Calculated properties

r2SCAN meta-GGA run on ruthenium tantalum vanadium oxide Ru2TaVO8 in No. 44, -1.2% biaxial strain in the (010) plane finished: density of states within about 0.4 eV of the Fermi energy = 0.418 states/eV per atom, strain energy per atom = 5.821 meV per atom, average of the two in-plane principal stresses (tension taken as positive) = -7.669 GPa
WC run on hafnium tungsten nitride HfWN2 in No. 174 finished: density of states within about 0.4 eV of the Fermi energy = 0.169 states/eV per atom
GGA-PBEsol run on FeIr3 intermetallic in No. 221, -0.8% uniaxial strain along [001] finished: density of states within about 0.4 eV of the Fermi energy = 1.103 states/eV per atom, maximum atom-resolved spin moment = 2.231 μB, magnetocrystalline anisotropy energy (MAE, easy axis positive) = -1.372 meV per atom, MAE per unit volume (positive for easy-axis anisotropy) = -16.47 MJ/m³, local orbital moment on the most magnetic species = 0.101 μB, strain energy per atom = 1.084 meV per atom
r2SCAN meta-GGA run on Ba3Nb2TiO9 in P-3m1, at 10 GPa finished: density of states within about 0.4 eV of the Fermi energy = 0.223 states/eV per atom
GGA-PBEsol run on CrRhPd6 in P4/mmm, -3% biaxial strain in the (110) plane (remark: doubtful) finished: density of states within about 0.4 eV of the Fermi energy = 1.423 states/eV per atom, maximum atom-resolved spin moment = 2.645 μB, strain energy per atom = 19.19 meV per atom, average of the two in-plane principal stresses (tension taken as positive) = -7.819 GPa
LAK run on cobalt nickel silicide CoNiSi4 in No. 59, -3% biaxial strain in the (100) plane finished: density of states within about 0.4 eV of the Fermi energy = 0.172 states/eV per atom
BLYP run on Pd2AlSn intermetallic in No. 14, -2.4% uniaxial strain along [001] finished: density of states within about 0.4 eV of the Fermi energy = 0.286 states/eV per atom
GGA-PBEsol run on tantalum arsenide Ta3As2 in No. 83 finished: density of states within about 0.4 eV of the Fermi energy = 0.507 states/eV per atom
rev-vdW-DF2 run on ordered VZrS2.5Se1.5 in No. 6 finished: density of states within about 0.4 eV of the Fermi energy = 0.541 states/eV per atom, spin polarization near the Fermi level = 62.28 %, maximum atom-resolved spin moment = 1.071 μB
PBEsol+SOC run on hafnium nickel germanide HfNi6Ge6 in No. 191 finished: density of states within about 0.4 eV of the Fermi energy = 0.580 states/eV per atom
GGA-PBEsol run on MnPd4 intermetallic in No. 2 finished: density of states within about 0.4 eV of the Fermi energy = 1.088 states/eV per atom, maximum atom-resolved spin moment = 3.810 μB
r2SCAN meta-GGA run on strontium lanthanum silver silicide SrLaAg2Si2 in No. 51, on the lattice of SrLaZn2Si2 finished: density of states within about 0.4 eV of the Fermi energy = 0.388 states/eV per atom